DFT results

## CsAgF3 (I4/mcm), neutral missing silver atom, 30 atoms per supercell
DFT (LDA) results
near-Fermi-level density of states (DOS, window half-width ≈ 0.4 eV): 0.247 states/eV per atom

## fcc iridium (Fm-3m), copper at a substitutional site, substituted fraction x = 1/27
DFT-PBEsol results
near-Fermi-level density of states (DOS, window half-width ≈ 0.4 eV): 0.960 states/eV per atom